Computed values

Compound	Symmetry	Case	Method	Remark	Surface formation energy [J/m²]
TaP(110) surface	#109	5.9 Å thick	PET-OMAD-S (machine-learned potential)	-	2.57
LiYAlSi$_{2}$(100) surface	#44	8.1 Å thick	PET-OMat-S (machine-learned potential)	-	0.94
3R-CuScO$_{2}$(10-10) surface	-	3.7 Å thick	DFT (PBEsol)	-	2.16
MoFeCuMg(110) surface	#99	3.7 Å thick	DFT (PBEsol)	-	1.61
HfGeO$_{4}$(100) surface	#65	6.5 Å thick	CHGNet 0.3.0+D3(BJ) (machine-learned potential)	-	0.88
Al$_{2}$NP(11-20) surface	#156	7.0 Å thick	DFT (PBE)	-	0.35
CoMn	Pm-3m	(110) surface, 9.9 Å film	DFT (PBEsol)	-	2.77
ScInN$_{2}$(110) surface	#123	6.8 Å thick	DFT (PBE)	doubtful: it includes the strain energy of another functional's geometry	0.88
BiSb(11-20) surface	#160	11.1 Å thick	rSCAN	doubtful: it includes the strain energy of another functional's geometry	0.39
InGaS$_{2}$Te(010) surface	#44	7.5 Å thick	DFT (PBEsol)	-	0.33
orthorhombic PtSi(010) surface	-	5.5 Å thick	CHGNet 0.3.0 (machine-learned potential)	-	0.80
TiTaCN(11-20) surface	#160	6.1 Å thick	r2SCAN meta-GGA	-	3.20